crystal & symmetry & case & functional & result \\
\hline
ZrMgAc2O6 & P2_1/c, No. 14 & - & PBE0 & band gap by PBE0 6.90 eV \\
Be3NiCo & P2/m, No. 10 & - & r2SCAN meta-GGA & energy of formation -0.29 eV/atom \\
ScPtTe4 & P-3m1, No. 164 & - & rev-vdW-DF2 & net moment 0.00 μB/atom \\
Bi2SeS2 & R-3m, No. 166 & temperature: 300, bands: hse06, carriers: electrons, doping: 19 & phonons at Γ and the response to a field (r²SCAN+D4) & static permittivity, as AMSET was given it 59.7; polar phonon's effective energy 26 meV \\